Computed values

We ran rev-vdW-DF2//r2SCAN+rVV10 on the etch step (*O)2SiF2 + H2O(g) → (*O)SiF2(OH) + *OH (H2O breaking the Si-O back bond; once the site has reacted with 1 HF) on NH2-terminated α-cristobalite SiO2(101) at 4.9 NH2 nm⁻² (1.63 nm² surface cell) (remark: not checked against measurements; the surface is metastable, as it has a lower form) and found that its ΔE_ads prior to reaction (< 0 when bound) is -0.44 eV, its reaction energy ΔEr (product relative to isolated reactants) is 0.10 eV and its ΔEr for the best of the sites examined (separated reactants to product) is -0.37 eV. We ran harmonic transition-state theory on rev-vdW-DF2 on the reaction HfCl4* + SiI3* → HfCl3* + SiClI3* on Si-terminated HfSi(210) (axes b < c < a) (remark: this method missed its lab check on barriers; an adsorbate has partly split; close to its periodic image, so may depend on the cell's size; the barrier may be too low, as DFT didn't follow the whole path; a much lower path may exist) and found that its log10 k_fwd (s⁻¹ per site, unit coverages) at 200 °C is -5.9, its log10 k_fwd (s⁻¹ per site, unit coverages) at 300 °C is -2.7 and its log10 k_fwd (s⁻¹ per site, unit coverages) at 400 °C is -0.5. We ran HISS on interstitial O in beta-Ga2O3 [C2/m] (net spin 1 μB at charge -1 and 0 μB at charge -2, in a metastable form at charge -2) (remark: one charge is never the lowest (negative U); one vibration describes it poorly; such barriers missed their lab check, and real ones can be far lower) and found that its classical electron capture barrier at charge -1 from the configuration coordinate diagram is 0.13 eV and its Marcus barrier height for electron trapping at the defect with charge -1 is 0.05 eV. We ran r2SCAN+rVV10 on Mg/Mo-codoped ZrO2 in the antipolar Pbca phase, 3.12 cation% Mg and 3.12 cation% Mo (zero external stress, random alloy modelled by one Zr30MgMoO64 SQS) and found that its effective coordination of O atoms is 3.4 and its average bond distance of O to its bonded neighbors is 2.135 angstrom.